TiSi<sub>3</sub>C<sub>4</sub> (P3m1, trigonal), +1.6% [1-100] uniaxial strain by GGA-PBEsol => strain energy 3.159 meV/atom, σ<sub>uniaxial</sub> (tensile > 0) 5.910 GPa
TiFeNiAl (F-43m, cubic), (001)-plane biaxial strain: +1.5% by EAM (force field) => strain energy 1.123 meV/atom, average in-plane stress (tensile positive) 0.920 GPa
MgBeCd4Se2Te4 (C2), +1% uniaxial strain along [010] by GGA-PBEsol => strain energy 0.245 meV/atom, σ<sub>uniaxial</sub> (tensile > 0) 0.269 GPa
spinel ZnGa<sub>2</sub>O<sub>4</sub>, -1.5% [110] uniaxial strain by GGA-PBEsol => strain energy 1.676 meV/atom, σ<sub>uniaxial</sub> (tensile > 0) -3.448 GPa